Simulation summary

1. dissociation of adsorbed CH3C(O)2CHC(CH3)O into adsorbed CH3C(O)2CHC(CH2)O and H on Ru(10-11): harmonic transition-state theory on RPBE//rev-vdW-DF2 log10 k_fwd (s⁻¹) at 200 °C 10.4, log10 k_fwd (s⁻¹) at 300 °C 10.9, log10 k_fwd (s⁻¹) at 400 °C 11.2, log10 of the reverse reaction rate per site in s⁻¹ at unit coverages and 300 °C 6.1